Simulation summary

formula	space group	case	theory	remark	result
wurtzite GaN	P63mc	interstitial Ni, charge +2, 2 unpaired electrons, no free-carrier scattering, 1e20 defects/cm³	PBEsol (partly with r²SCAN force constants) + T-matrix and Boltzmann transport	the same calculation in r2SCAN missed its lab check on dopants that give free carriers; the defect's scattering is probably a little low; leaves out scattering by the defect's spin or reorientation	lattice thermal conductivity at 300 K (perpendicular to c) 108 W/(m K); lattice thermal conductivity at 300 K (along c) 99.1 W/(m K)
t-phase ZrO$_2$ (space group P42/nmc) with 6.25 cation% Si	-	clamped to the polar phase's (111) plane at -2% biaxial strain, in its own lowest orientation, one quasi-random Zr30Si2O64 cell	r²SCAN+rVV10	this method missed its lab check; the polar phase is strongly distorted	energy relative to the polar Pca21 film -71.9 meV per formula unit
bare non-crystalline InGaZnO$_4$	-	surface Zn atom (bonded to 3 O, and to Xe of the adsorbate; 1.9 Å below the adsorbate-free surface's top heavy atom) beside reacted XeF2 (split into Xe (on Zn) and 2 × F (on Ga)), coverage 0.86 per nm²	HSE06 ΔSCF on r²SCAN+rVV10 geometries	its lab check passed, but had no case like this; one small patch, and a learned potential made the glass; other products may be lower	core-level Zn 2p3/2 binding-energy shift (relative to the substrate's own line) 0.61 eV
non-crystalline Ga$_2$O$_3$	-	Ga atom (neighbours O at 1.82, 1.88 and 1.88 Å; nearest metal Ga at 3.15 Å; 1.83 Å from the defect) with the most spin in its sphere at an O vacancy (charge +1; the missing O was bonded to 3 Ga; nearest metals Ga at 1.8 Å, Ga at 1.9 Å, Ga at 2.2 Å, Ga at 3.4 Å and Ga at 3.5 Å)	HSE06 on r²SCAN geometries	a learned potential made the glass; this form is never the stable one in HSE06	net s spin on the atom (in its PAW sphere) 0.131 electrons; net p spin on the atom (in its PAW sphere) 0.121 electrons; net d spin on the atom (in its PAW sphere) 0.008 electrons
amorphous multicomponent oxide with In, Ga and Zn cations in a mole ratio of 1:2:1	-	Ga atom (bonded to 4 O at 1.84 to 1.86 Å), defect-free, quenched sample 3	r²SCAN	such values missed their lab check; a learned potential made the glass	quadrupole coupling C_Q of ⁷¹Ga 10.6 MHz; field-gradient asymmetry η 0.47
bare Ni(111) following chlorine adsorption, 6.4 × 10¹⁴ cm⁻² Cl added	-	removal of one surface atom as Ni(g), 0.62 nm² cell	rev-vdW-DF2//r²SCAN+rVV10	not checked against measurements; an upper bound; its electronic state is in doubt	removal energy (at the easiest site found, with any ligands taken from the surface) 5.50 eV
substitutional Ta at the Co site 0.1 Å below the Co/Si-terminated CoSi(100) surface	-	-	rev-vdW-DF2	-	height of Ta above the clean surface's top atoms 0.45 Å; displacement of Ta from the lattice site 0.51 Å; distance from Ta to the nearest Si 2.48 Å; distance from Ta to the nearest Co 2.84 Å; Bader charge of Ta 0.71 e; largest displacement of a host atom 0.19 Å
adsorbed CH$_3$CO on the Si-terminated (011) facet of IrSi (axes chosen so that b < a < c)	-	-	optB88-vdW//rev-vdW-DF2	the same calculation in rev-vdW-DF2 missed its lab check	formation energy (against CH4(g), H2O(g) and H2(g)) 1.12 eV
isolated neutral P–Cr atom pair	-	lowest electronic state found, relative to the separate atoms	scalar-relativistic ωB97M-V	not checked against measurements	interaction energy (1.1 Å apart) 39.72 eV; interaction energy (1.2 Å apart) 25.15 eV; interaction energy (1.3 Å apart) 15.66 eV; interaction energy (1.4 Å apart) 9.297 eV; interaction energy (1.5 Å apart) 5.033 eV; interaction energy (1.6 Å apart) 2.212 eV
α-Al$_2$O$_3$	-	As hopping between interstitial positions, path: the lowest for long-range travel, charge -1	r²SCAN	not checked against measurements	lowest principal value of the saddle's elastic dipole less the ground state's orientation average (positive if it expands the crystal) 0.1 eV; middle principal value of the saddle's elastic dipole less the ground state's orientation average (positive if it expands the crystal) 5.6 eV; highest principal value of the saddle's elastic dipole less the ground state's orientation average (positive if it expands the crystal) 23.9 eV
amorphous multicomponent oxide with In, Ga and Zn cations in a mole ratio of 2:1:1	-	Zn atom (neighbours O at 1.97, 2.01, 2.03 and 2.49 Å; H at 1.66 Å; nearest metal Zn at 3.04 Å; 1.66 Å from the defect) at an O vacancy holding two H (charge 0; as two H on metals; the missing O was bonded to 1 In, 1 Ga and 2 Zn; nearest metals In at 1.9 Å, Ga at 2.0 Å, Zn at 2.1 Å, Zn at 2.2 Å and Zn at 3.6 Å)	r²SCAN	such values missed their lab check; a learned potential made the glass; the sign means little, as η is near 1	quadrupole coupling C_Q of ⁶⁷Zn -18.1 MHz; field-gradient asymmetry η 0.92
β-Si$_3$N$_4$	-	$\mathrm{H_{i}}$–$\mathrm{V_{N}}$, charge -1, spin 1/2, on the N site with 3 Si at a mean 1.74 Å, about C1 symmetry, nucleus: Si with 1 H at 1.58 Å and 3 N at 1.74 to 1.77 Å, with the most spin	r²SCAN on HSE06 geometries	this charge is never the stable one; the isotropic part lacks core polarization	isotropic ²⁹Si hyperfine coupling a -538 MHz; axial ²⁹Si hyperfine coupling b (A∥ = a + 2b) -32.3 MHz
gaseous Ru(Me-amd)2(CO)2	-	name: dicarbonylbis(N,N'-dimethylacetamidinato)ruthenium	ωB97M-V//ωB97X-D3(BJ)	-	N 2p share of the orbital emptied by vertical ionization 72 %; Ru 4d share of the orbital emptied by vertical ionization 14 %; H 1s share of the orbital emptied by vertical ionization 8 %; root-mean-square radius of the orbital emptied by vertical ionization 1.9 Å
clean W(110) surface	-	surface W atom (bonded to 10 W, and to F of the adsorbate; 0.1 Å above the adsorbate-free surface's top heavy atom; one of 4 alike) beside reacted SiF4 (split into F3Si (on W) and F (on W)), coverage 0.88 per nm²	r²SCAN ΔSCF on r²SCAN+rVV10 geometries	its lab check passed, but had no case like this; other products may be lower	core-level W 4f7/2 binding energy (from the Fermi level, calibrated to one measured line) 31.36 eV; core-level W 4f7/2 binding-energy shift (relative to the substrate's own line) -0.03 eV; initial-state part of the W 4f7/2 shift (relative to the substrate's own line) 0.13 eV; final-state (screening) part of the W 4f7/2 shift (relative to the substrate's own line) -0.16 eV
the reactant complex of the gas-phase ligand exchange WH2Cp2 + Zn(C2H5)2 → WH(C2H5)Cp2 + ZnH(C2H5)	-	singlet	r²SCAN-D4//ωB97X-D3(BJ)	not checked against measurements	enthalpy at 298 K relative to the separated reactants -42.1 kJ/mol
isolated neutral Ga–Ru atom pair	-	lowest electronic state found, relative to the separate atoms	scalar-relativistic r²SCAN	not checked against measurements	interaction energy (0.3 Å apart) 8594.3 eV; interaction energy (0.35 Å apart) 5767.0 eV; interaction energy (0.4 Å apart) 3993.6 eV; interaction energy (0.45 Å apart) 2874.4 eV; interaction energy (0.5 Å apart) 2097.8 eV; interaction energy (0.6 Å apart) 1094.6 eV
the reaction SiBrN(CH3)2* → SiN(CH3)2* + Br* on Si-terminated NbSi2(10-12)	-	-	RPBE//rev-vdW-DF2	not checked against measurements	reaction energy (each species adsorbed separately) -0.68 eV
amorphous fluorinated silicon oxide (SiOF) with 7 at.% fluorine (simulation cell Si$_{36}$F$_8$O$_{68}$)	-	reaction Si-O + NH3 → Si-NH2 + H-O of one molecule with one Si-O bond, lowest found in a search over such bonds	r²SCAN on r²SCAN+rVV10 geometries	barely checked against measurements; the glass is a bond-switching model; probably about 0.2 eV too low, to judge by coupled cluster on molecules	transition-state energy (relative to the free gas and the empty glass) 0.61 eV
perovskite-phase BaTiO$_3$ with 2 lanthanum substituted for barium and 1 barium vacancy for every 8 formula units	-	lowest arrangement found, stress-free, space group Cm, pseudocubic axes a ≤ b ≤ c, single domain at 0 K and fixed strain	PBEsol	the same calculation in r2SCAN+rVV10 missed its lab check; functionals disagree over twofold along one direction; functionals disagree on how polar it is; the cell is polar, so this may be a frozen ferroelectric's response	lowest principal static permittivity 79.9; middle principal static permittivity 171; highest principal static permittivity 211
baddeleyite-type HfO$_2$	-	$\mathrm{H_{i}}$–$\mathrm{In_{Hf}}$, charge 0, C1 symmetry, local vibrational mode: the 2nd highest of 2, a bend or wag of H across its bond to O	r²SCAN	-	share of the mode's kinetic energy (on the defect's H) 0.90; share of the mode's kinetic energy (on an O 0.97 Å from the defect's H) 0.06
polar orthorhombic (Pca21) HfO$_2$ with Ba on 3.12% of the cation sites and compensating vacancies on 1.56% of the O sites	-	clamped to the polar phase's (001) plane at -3% biaxial strain, in its own lowest orientation, one quasi-random Hf31BaO63 cell	r²SCAN	not checked against measurements	shortest edge of the pseudocubic cell 4.882 Å; middle edge of the pseudocubic cell 5.111 Å; longest edge of the pseudocubic cell 5.322 Å
substitutional Al on the Ga site in freestanding GaTe monolayer	-	-	r²SCAN+rVV10	-	most stable charge with Fermi level in mid gap 0.00 e
cleavage of the CS–H bond in gas-phase HCS	-	-	CCSD(T)//ωB97X-D3(BJ)	not checked against measurements	bond dissociation energy at 0 K 2.11 eV
dissociation of adsorbed cyclo[C(CH$_2$CH$_3$)(SiH)CHCHCHCH] into adsorbed EtCp and SiH on the Ru/Si-terminated (110) surface of CsCl-type RuSi	-	-	harmonic transition-state theory on rev-vdW-DF2	this method missed its lab check on barriers	log10 of the forward rate constant in s⁻¹ (200 °C) 6.5; log10 of the forward rate constant in s⁻¹ (300 °C) 7.8; log10 of the forward rate constant in s⁻¹ (400 °C) 8.7; log10 of the backward rate constant in s⁻¹ (300 °C, per site at unit coverages) 9.2
gas-phase reaction Ge(OEt)4 + H2S → Ge(OEt)3(SH) + EtOH	-	-	CCSD(T)//PBE0-D3(BJ)	not checked against measurements; the barrier from the reactants' complex may be much higher	activation enthalpy at 298 K (one step, from separated reactants) 79.4 kJ/mol
hexagonal TiB$_2$	#191	dissolved Ni, rich limits set by the pure elements or spontaneous vacancies, ignoring other compounds	PBEsol on r²SCAN geometries	the same calculation in r2SCAN missed its lab check; may not be converged with the cell's size; this route is in doubt	equilibrium activation energy of diffusion by Ti vacancies, from its most stable site (Ti-rich) 13.74 eV; equilibrium activation energy of diffusion by Ti vacancies, from its most stable site (B-rich) 7.03 eV
2H-MoSe$_2$	#194	$\mathrm{P_{i}}$	DD-RSH-CAM	a lower state may be missing; a further charge may be stable; this method missed its lab check	highest stable charge 0.00 e; lowest stable charge -1 e
B-Ta$_2$O$_5$	-	$\mathrm{Rh_{Ta}}$	r²SCAN with HSE06 band edges	not converged with the cell's size; a charge may not be stable; less sure for a partly filled d or f shell; the carriers may be the host's own; the host's gap is unsure	transition level above valence band (+4/+3) 0.19 eV; transition level below conduction band (+4/+3) 4.55 eV
formation of the ZrF$_2$(NH$_2$)⁺/F⁻ ion pair in electron collisions with free ZrF$_3$(NH$_2$) molecules	-	-	ωB97M-V//ωB97X-D3(BJ)	not checked against measurements	thermochemical threshold energy at 0 K 10.38 eV
gas-phase reaction Ge(NH2)(NMe2)3 → Ge(NMe2)3 + NH2	-	-	a collision-limit estimate on ωB97M-V//PBE0-D3(BJ)	not checked against measurements	log10 of an upper bound on the high-pressure rate constant in s⁻¹ (200 °C) -20.9; log10 of an upper bound on the high-pressure rate constant in s⁻¹ (300 °C) -14.0; log10 of an upper bound on the high-pressure rate constant in s⁻¹ (400 °C) -9.1
amorphous TiO2 with 4.1 OH per nm²	-	HfCl4 adsorbed, 1.46 nm² cell	transition-state theory on r²SCAN+rVV10	not checked against measurements; one patch of a glass that a learned potential made	Arrhenius activation energy of molecular desorption (250 °C) 1.99 eV; log10 of the prefactor of molecular desorption in s⁻¹ (250 °C) 17.7; log10 of the rate constant of molecular desorption in s⁻¹ (150 °C) -6.1; log10 of the rate constant of molecular desorption in s⁻¹ (250 °C) -1.5; log10 of the rate constant of molecular desorption in s⁻¹ (350 °C) 1.5; log10 of the rate constant of molecular desorption in s⁻¹ (450 °C) 3.7
gas-phase bond cleavage in WOF$_4$(AsH$_3$)⁻ yielding WF$_4$(AsH$_3$) + O⁻	-	-	ωB97M-V//ωB97X-D3(BJ)	not checked against measurements	dissociation energy at 0 K 7.75 eV